1. AlN in the flat-layer P6_3/mmc-type hexagonal structure (planarity imposed), with Zn on 12.5% and Sn on 12.5% of cation sites, cell and ions relaxed to zero stress, single Al36Zn6Sn6N48 SQS cell: LDA (remark: not checked against measurements) a 3.329 Å, lattice parameter c 4.317 Å
2. Mn-substituted ZnO in the layered hexagonal phase, kept flat, with Mn at 8.33% cation-site occupancy, cell and ions relaxed to zero stress, single Zn44Mn4O48 SQS cell: r²SCAN (remark: not checked against measurements) a 3.434 Å, lattice parameter c 4.473 Å